1. AlIn2As3 (space group I-4m2, No. 119): r2SCAN+rVV10 elastic tensor component C11 117 GPa, elastic tensor component C12 29.0 GPa, elastic tensor component C13 51.1 GPa, elastic tensor component C33 93.3 GPa, elastic tensor component C44 43.1 GPa, elastic tensor component C66 22.0 GPa
2. Ba2Au3InSn4 (space group P-4m2): DFT-r2SCAN formation energy per atom -0.61 eV atom⁻¹
3. CuHf4Si (space group P4/mcc, No. 124): DFT-r2SCAN ε′(633 nm) 0.35, imaginary part of the relative permittivity at 633 nm 19
4. Ba2GdMoO6 (space group C2/m): r2SCAN+U elastic tensor component C46 0.1 GPa
5. In2AgCa6 (space group P42/mnm, No. 136): DFT-r2SCAN average net Bader charge per Ca atom 1.22 e, average net Bader charge per Ag atom -1.52 e, average net Bader charge per In atom -2.91 e
6. CeMn2UO8 (space group I-4): r2SCAN+U shifted to the HSE06 gap zero-frequency electronic refractive index 2.61, high-frequency dielectric constant 6.84, real part of the complex refractive index at 589 nm 3.11, optical anisotropy Δn in the long-wavelength limit 0.255, birefringence Δn at 589 nm 0.530, direct-transition absorption onset at α = 1 × 10⁴ cm⁻¹ 1.86 eV
7. InGeTaO6 (space group P-31c, No. 163): DFT-r2SCAN In 5s orbital occupancy per atom 0.5, In 5s-band center vs. VBM (occupied states) -5.03 eV, In 5p orbital occupancy per atom 0.7, In 5p-band center vs. VBM (occupied states) -3.46 eV, Ge 4s orbital occupancy per atom 0.6, Ge 4s-band center vs. VBM (occupied states) -7.20 eV
8. GeH3SBr3 (space group Pc, No. 7): r2SCAN+rVV10 E_hull 18 meV per atom, energy of cohesion 2.69 eV atom⁻¹, mass density 3.28 g cm⁻³